First-principles data

We ran vdW-DF-cx on Al3 Au1 Ir2 Zr3 [P-62m] and found that its computed E_gap is 0.00 eV. We ran HSE06+D3(BJ) on a sheet of LuHCl [R-3m] (3 layers) and found that its computed E_gap is 0.00 eV. We ran HSE06 hybrid DFT on the (11-20) surface of Na2CdSTe [P3m1] (6.8 Å film) and found that its computed E_gap is 2.48 eV. When C1 N3 Nb3 Ti1 [R3m] is calculated with HSE06 hybrid DFT, the computed E_gap is 0.00 eV.